Formula, Symmetry, Case, Functional, Remark, Result
BeHg2Zn, P21, -, PBE+D3, -, density of states within about 0.2 eV of the Fermi energy 0.273 states/eV per atom
MoN, P63mc, -, PBE, -, density of states within about 0.2 eV of the Fermi energy 0.634 states/eV per atom
SrHfH6, "R-3m, rhombohedral", -, rSCAN, -, density of states within about 0.2 eV of the Fermi energy 0.061 states/eV per atom
ordered Mg0.25Cd0.5Zn0.25Se, "Pmmm, orthorhombic", 3 GPa, LDA (VWN), doubtful, density of states within about 0.2 eV of the Fermi energy 0.146 states/eV per atom
ordered Al0.75In0.25, "Pm-3m, cubic", -, LDA, -, density of states within about 0.2 eV of the Fermi energy 0.438 states/eV per atom; average v_F 12.37 10⁵ m/s
ZrSi3Ge4, "Pm, monoclinic", -, PBE, -, density of states within about 0.2 eV of the Fermi energy 0.302 states/eV per atom
TiWCP, P-6m2, -0.5% uniaxial strain along [0001], PBE, -, density of states within about 0.2 eV of the Fermi energy 0.417 states/eV per atom; strain energy 0.283 meV/atom; stress along the uniaxial loading direction (positive for tension) -1.269 GPa
TaMoSe2Te2, P3m1, -1.2% biaxial strain in the (0001) plane, r2SCAN, -, density of states within about 0.2 eV of the Fermi energy 0.487 states/eV per atom